DFT results

PBE run on GeLuO7ScSi (P1) finished: volume per atom = 13 Å3/atom
PET-OMAD-S (machine-learned potential) run on ordered Zr0.5Ti0.5Si (Pmn2_1) finished: bulk modulus B0 = 142 GPa
PBE run on CoFe (R-3m), (11-20) surface, 8.9 Å film finished: net magnetization = 2.2 Bohr magnetons per atom
r2SCAN run on ordered Mg0.25Zn0.75O(010) (Cm), slab thickness = 8.1 Å finished: ionization potential (IP) = 6.0 eV
PBEsol run on wulfenite (lead(II) molybdate), tungsten dopant on a molybdenum site (WMo), substituted fraction x = 1/4 finished: substitution energy = -0.6 eV
vdW-DF-cx run on MoSSe (P-3m1), two-dimensional crystal, 3 layers thick (remark: doubtful) finished: ionization potential (IP) = 5.3 eV
LDA run on rutile GeO2 (P42/mnm), (100) surface, 8.8 Å film finished: γ_surf = 1.4 J m-2
PBEsol run on copper(II) telluride(110) (Fm-3m), slab thickness = 7.6 Å finished: E_vac − EF = 4.8 eV